We ran DFT-HSE06 on interstitial Zn in tetragonal PbTiO3 (space group P4mm) and found that its distance from the Zn atom to its nearest neighbour, O (charge +2) is 1.97 Å and its distance from the Zn atom to its nearest neighbour, O (charge +1) is 1.97 Å.
We ran DD-RSH-CAM on interstitial Zn in HfZrO4 (space group P21) (an ordered alloy) (remark: this charge state isn't settled) and found that its distance from the Zn atom to its nearest neighbour, O (charge +2) is 1.90 Å, its distance from the Zn atom to its nearest neighbour, O (charge 0) is 1.99 Å, its distance from the Zn atom to its nearest neighbour, O (charge -1) is 1.99 Å and its distance from the Zn atom to its nearest neighbour, O (charge -2) is 1.99 Å.